First-principles data

[HSE06 on r2SCAN geometries] amorphous InGaZnO4 of low density (5.53 g/cm³), Ga atom (bonded to 4 O at 1.76 to 1.90 Å), defect-free, quenched sample 5 (remark: such values missed their lab check; a learned potential made the glass): nuclear quadrupole coupling constant C_Q of ⁷¹Ga = -28.0 MHz
[r²SCAN] hydrogen interstitial defect in amorphous In-Ga-Zn oxide of metal composition In:Ga:Zn = 1:3:2, charge -1, as a hydroxyl whose O is bonded to Zn at 1.99 Å, Zn at 2.01 Å, with the next O 2.18 Å from H (remark: a learned potential made the glass; this method's wavenumbers just missed their lab check): harmonic O–H stretch wavenumber = 3687 cm^-1, O-H bond length = 0.969 Å, Bader charge of the hydrogen atom = 0.57 e
[transition-state theory on RPBE//r2SCAN+rVV10] H-terminated Ge(111) (one H per surface Ge atom), etch step (*Ge)3GeH + H2O(g) → (*Ge)2GeH(OH) + *GeH (H2O breaking the Ge-Ge back bond), 1.25 nm² cell (remark: r2SCAN+rVV10 missed its lab check on barriers): log base 10 of the number of barrier crossings per second per open site from the gas at 25 °C and 1 Torr = -35.0, log base 10 of the number of barrier crossings per second per open site from the gas at 250 °C and 1 Torr = -18.9, log base 10 of the number of barrier crossings per second per open site from the gas at 600 °C and 1 Torr = -10.1
[optB88-vdW//PBE0-D3(BJ)] gas-phase reaction SiCl(CH3)3 → Si(CH2)(CH3)2 + HCl (remark: not checked against measurements): enthalpy change for the reaction at 298 K = 310.0 kJ mol⁻¹
[TASK] interstitial H near the interfaces of SiO2 on 4H-SiC(0001) and (000-1), 4.6 Å into the 4H-SiC from interface 1, the Si face, (0001), of 4H-SiC against SiO2, bonded to 1 C + 1 Si at charge +1, bonded to 3 Si at charge -1 (remark: one site in one model; shallow levels aren't counted; its depth differs with its charge): favoured charge state with the Fermi energy at the 4H-SiC VBM = 1 e, stable charge state for EF at the 4H-SiC conduction band minimum = -1 e
[r2SCAN+rVV10] bare Ru(0001), Ga atom (bonded to 3 C, and to 3 Ru of the surface) of intact adsorbed GaMe3, coverage 0.99 per nm² (remark: at best metastable, as a reacted form is lower): d_min(Ga–C) = 2.02 Å, longest Ga–C bond length = 2.03 Å, bond length between adsorbate Ga and surface Ru = 2.58 Å, vertical offset Δz from the highest non-H atom of the pre-adsorption surface = 2.1 Å
[HSE06] extra H atom at an interstitial site near the amorphous Al2O3/amorphous InGa3Zn2O8 interface, 1.9 Å into the amorphous Al2O3 from interface 1, bonded to 1 O at charge +1, bonded to 1 Ga at charge -1 (remark: one site in one model; the H stays a proton, with its electrons on the stack's own atoms; this method missed its lab check): isotropic Ga-69 hyperfine coupling constant of the atom with the largest spin density, charge state 0 = 3837.2 MHz
[r2SCAN ΔSCF on HSE06 geometries] a-HfO2/a-In3GaZn2O8 stack, Zn atom (bonded to 3 O at 1.91 to 2.01 Å and 1 N at 2.07 Å; bonded to the added N; 1.4 Å into the amorphous In3GaZn2O8 from the interface) at N on O's site with added H (charge 0; 2.4 Å into the amorphous In3GaZn2O8 from the interface) in a stack (remark: atoms' shifts narrowly missed their lab check; one small model of the interface; a lower structure may be missing): ΔEB(Zn 2p) referenced to the average line position inside the a-In3GaZn2O8 layer without the defect = -0.08 eV
[optB88-vdW//rev-vdW-DF2] C2H4 adsorbed on Al-terminated RuAl(100) precovered with 9.3 Al per nm², 1.07 nm² cell (remark: the same calculation in rev-vdW-DF2 missed its lab check on clean surfaces): binding energy to the surface (negative if bound) = -0.99 eV, ΔE_ads relative to the clean surface (positive = weaker adsorption) = 0.02 eV
[scalar-relativistic MP2] an isolated pair of neutral H and Na atoms, lowest electronic state found, head-on collision, by centre-of-mass energy (remark: not checked against measurements): closest-approach distance at 1 eV = 1.201 Å, closest-approach distance at 3 eV = 1.064 Å, closest-approach distance at 10 eV = 0.800 Å, closest-approach distance at 30 eV = 0.521 Å, closest-approach distance at 100 eV = 0.3239 Å, closest-approach distance at 300 eV = 0.1962 Å
[harmonic transition-state theory on rev-vdW-DF2] elementary step SiBr* + H* → HBr* + Si* on NbSi2(10-12) with Si termination (remark: this method missed its lab check on barriers; the saddle has no imaginary mode on a rigid slab): log10 of the forward reaction rate per site in s⁻¹ at unit coverages and 200 °C = -6.6, log10 of the forward reaction rate per site in s⁻¹ at unit coverages and 300 °C = -3.2, log10 of the forward reaction rate per site in s⁻¹ at unit coverages and 400 °C = -0.8, log10(k_rev/s⁻¹) at 300 °C, per site at unit coverages = 9.7
[HSE06 ΔSCF] SiO2 film on the Si(001) substrate in model 4, Si atom (bonded to 4 O at 1.56 to 1.76 Å; 2.5 Å from the defect's centre; 5.6 Å into the amorphous SiO2 from the interface) at a Si dangling bond (backed by three O) (charge +1; 4.3 Å into the amorphous SiO2 from the interface) in a stack (remark: atoms' shifts narrowly missed their lab check; one small model of the interface; the frozen core made Si's shifts 12% too large in test molecules): ΔBE (Si 2p, same atom, with defect minus without) = 1.82 eV
[transition-state theory with Eckart tunneling on ωB97M-V//ωB97X-D3(BJ)] gas-phase reaction Hf(CH3O)3Cp + C6H5OH → Hf(OC6H5)(CH3O)3 + CpH, second reactant: a molecular model of a phenolic hydroxyl; surface modeled: an oxidised carbon mask, or a resist (remark: not checked against measurements; part of the path wasn't followed, so the barrier may be higher): log10(k∞/cm³ molecule⁻¹ s⁻¹) at 100 °C = -23.3, log10(k∞/cm³ molecule⁻¹ s⁻¹) at 200 °C = -21.9, log10(k∞/cm³ molecule⁻¹ s⁻¹) at 300 °C = -20.9, log10(k∞/cm³ molecule⁻¹ s⁻¹) at 400 °C = -20.2
[one-shot HSE06 on r2SCAN+rVV10 orbitals and geometries] freestanding 6-cation-layer (-201) slab cleaved from bulk C2/m β-Ga2O3, indexed on a 12.2 × 3.0 × 5.8 Å cell, 2×1 cell, with 2 × (O replaced by 2 F) on each face per 45 Å² cell (remark: not checked against measurements): surface energy γ (mean of both faces, relative to the crystal and free HF and H2O at 0 K) = -0.24 J m-2, energy relative to the bulk β (C2/m) phase and free HF and H2O at 0 K = -55.9 meV per cation, E_sub per substitution of 2 F for one O on the pristine slab, using HF and producing H2O (negative when energetically favoured) = -1.660 eV, ΔIP vs. bare film (bulk VBM reference, mean of both surfaces) = 0.19 eV
[optB86b-vdW on r2SCAN geometries] TiN (Fm-3m), Li on Ti's site (remark: not checked against measurements): Li impurity formation energy, referenced to bulk Li and bulk Ti = 1.45 eV
[r2SCAN-D4//ωB97X-D3(BJ)] formation of the CO⁺/W(CO)3⁻ ion pair in electron collisions with free W(CO)4 molecules (remark: not checked against measurements): minimum energy thermochemically required for the reaction at 0 K = 14.05 eV
[PBE0-D3(BJ)//ωB97X-D3(BJ)] the gas-phase dissociative ionization e⁻ + OsO3F2 → OsO2F2⁺ + O + 2 e⁻ (remark: not checked against measurements): minimum energy thermochemically required for the reaction at 0 K = 13.80 eV
[spin-polarized r2SCAN+rVV10 on geometries relaxed without spin] (001)-oriented polar orthorhombic ZrO2 (space group Pca2_1) between short-circuited vanadium-terminated VN(111) electrodes, 8 cation planes thick, rock-salt VN strained to fit the film, abrupt single-domain model, polarization counted from cubic fluorite (remark: the same calculation in r2SCAN+rVV10 missed its lab check; the electrode is strained by up to 5.0%; includes any change in the interface's bonding): electron barrier with polarization pointing away from the electrode minus that with it pointing toward the electrode = -0.23 eV
[r²SCAN] Σ19 CSL symmetric tilt boundary on (331) with misorientation axis [1-10] in body-centred cubic Ta (remark: may depend on the cell's size): radius of the largest sphere that contains no nucleus = 2.21 Å
[r²SCAN] zincblende GeSi (F-43m), Cu(i) defect, ordered model, charge +1: Cu-Si bond length (4 nearest Si atoms) = 2.46 Å, Cu-Ge bond length (6 nearest Ge atoms) = 2.81 Å
[rev-vdW-DF2] dissociation of adsorbed CH3C(CH2)OH into CH3C(CH)OH* and H* on Si-terminated CoSi2(111): stretched C-H bond length in the TS geometry (bond breaking) = 1.54 Å, rigid-slab imaginary frequency at the first-order saddle point, given as a positive number = 728 cm^-1, net Bader charge on the adsorbate in the activated complex = -0.37 e, ZPE(TS) − ZPE(reactant state) = -0.14 eV
[r2SCAN with semicore states] amorphous oxide of In and Ga in the atomic ratio 1:5, O atom (bonded to 1 In and 2 Ga at 1.85 to 2.13 Å) (the 2nd highest in coupling of 3 such), defect-free, quenched sample 2 (remark: such values missed their lab check; a learned potential made the glass): ¹⁷O NMR quadrupolar coupling parameter C_Q = 5.76 MHz
[scalar-relativistic r2SCAN] isolated neutral B–Cr diatomic system, lowest electronic state found, the interaction energy over the bare nuclei's repulsion (remark: not checked against measurements): screening function at an interatomic distance of 1.4 Å = 0.000908, screening function at an interatomic distance of 1.5 Å = 8.52e-05, screening function at an interatomic distance of 1.6 Å = -0.000491
[r2SCAN+rVV10//rev-vdW-DF2] reaction AlH2(Cp)* → AlH2* + (Cp)* on Al/Ni-terminated NiAl(110) (remark: the same calculation in rev-vdW-DF2 missed its lab check; no saddle was found on the path): energy of the highest point on the proposed path relative to the adsorbed reactant = 0.66 eV, peak energy of the proposed reaction pathway with respect to the gaseous reactant = -1.86 eV